Calculated properties

Ca<sub>8</sub>IrSn<sub>2</sub> in C2/m, no. 12 / DFT-r2SCAN / DOS at E<sub>F</sub> with SOC 0.45 per eV per atom
Hf<sub>3</sub>Zr<sub>3</sub>NbN<sub>8</sub> in R-3m, no. 166 / DFT-r2SCAN / DOS at E<sub>F</sub> with SOC 0.27 per eV per atom / cohesion energy calculated with SO coupling 7.08 eV atom⁻¹